Simulation summary

With a mean-field microkinetic model on r²SCAN+rVV10//rev-vdW-DF2 (worse than guessing on published processes), we obtain for thermal ALD of CuAl on Al/Cu-terminated η2-CuAl(001) (axes b < c < a) from Cu(hfac)2, then Al(CH3)3, then H2 (doses: 10 Pa for 2 s then 100 Pa for 10 s then 100 Pa for 10 s, with 5 s purges, hfac: hexafluoroacetylacetonate) (remark: this model missed its lab check; the precursor already loosens a ligand as it lands; the model has no sink for the precursor's carbon, so any that stays limits growth; saturation is unsure, as dense layers rebuild the surface; no growth of CuAl, with solid Al2O3 favoured; that may be false, as this functional puts deposition too far uphill; the co-reactant alone keeps depositing its own metal) a net Al loading per cycle at T = 300 °C of 0.76 atoms/nm² and a net Cu loading per cycle at T = 300 °C of 0.0069 atoms/nm².